DFT results

gaseous Ni(N2), name: (dinitrogen)nickel by ωB97M-V//ωB97X-D3(BJ) → Ni 3d share of the extra electron's orbital in the fragmented anion 98 %, root-mean-square radius of the extra electron's orbital in the fragmented anion 0.8 Å
gaseous Ni(PMe3), name: (trimethylphosphine)nickel by ωB97M-V//ωB97X-D3(BJ) → Ni 3d share of the extra electron's orbital in the fragmented anion 98 %, root-mean-square radius of the extra electron's orbital in the fragmented anion 0.8 Å